Simulation summary

Calculations on Cu(hfac)2 adsorbed on Al-terminated θ-CuAl2(001) precovered with 2.7 C2H5 per nm² (1.83 nm² cell, hfac: hexafluoroacetylacetonate) with rev-vdW-DF2 (remark: the surface itself rearranges; it may split as it lands) yield a shortest bond from adsorbate Cu to surface Cu of 2.40 Å, a nearest surface Al distance from adsorbate Cu of 2.56 Å, a nearest surface Al distance from adsorbate O of 1.78 Å, a nearest surface Al distance from adsorbate C of 2.15 Å, a nearest surface Al distance from adsorbate F of 2.26 Å and a d_max(Cu-O) within the adsorbate of 2.12 Å.